Computed values

According to hybrid DFT (HSE06), the F-vacancy pair (F(N)–V(Ga)) in wurtzite GaN (charge +2, spin 3/2, about Cs symmetry, nucleus: N with 4 Ga at 1.94 to 1.96 Å, 2.98 Å from the atom with the most spin, mean of 2 alike) (remark: a state with opposed spins is lower; the ground state is unsure) has a site-projected net spin of p character (PAW sphere) of 0.032 electrons.
According to LAK on r²SCAN geometries, an O atom (bonded to 4 In; 2.78 Å from the defect) at interstitial H (charge -1; as a hydroxyl; nearest metals Ga at 2.4 Å, In at 2.4 Å, In at 2.7 Å, Ga at 2.9 Å and In at 2.9 Å) in amorphous mixed oxide of indium, gallium and zinc in the atomic proportions 5:1:3 (remark: such values missed their lab check; a learned potential made the glass; the structure isn't a minimum in HSE06; metals trap two of the electrons, and in HSE06 such forms are almost never as stable as charge +1; includes a lasting rearrangement of the glass) has a ¹⁷O quadrupole coupling C_Q (eQV_zz/h) of -1.34 MHz.
At the ωB97M-V//r²SCAN+rVV10 level, the reaction OH* + AcOH → OAc* + H2O (AcOH = acetic acid) on β-Si3N4(0001) surface terminated with 6.0 OH nm⁻² and 6.0 NH nm⁻² (1.50 nm² cell) (remark: not checked against measurements; the slab has a lower form) shows a reaction energy to the adsorbed products, relative to the separated reactants of -0.32 eV, a reaction energy from the separated reactants to the separated products of -0.15 eV and a reaction energy for desorption of the gaseous product of 0.17 eV.
At the r²SCAN+rVV10 level, a single Mo adatom on bare CoSi2(111), ending in a Si-Co-Si trilayer (remark: this method missed its lab check on metal adatoms) shows an atomic adsorption energy with respect to the isolated atom (negative means binding) of -6.008 eV.